Computed values

formula & symmetry & theory & calculated electronic band gap [eV] & experiment \\
\hline
RbMoRe₂As₃ & Pm & DFT-HSE06 & 0.56 & - \\
SrPtSn3 & I4mm & DFT-PBE & 0.00 & - \\
CsRb₂Au₃Bi₂ & P6₃/mmc & DFT-HSE06 & 0.82 & - \\
CaCl2 & Pbca & DD-r2SCANH & 8.94 & CaCl2 (Pnnm): band gap = 10.5 eV (single crystal, XPS and quantum yield) \\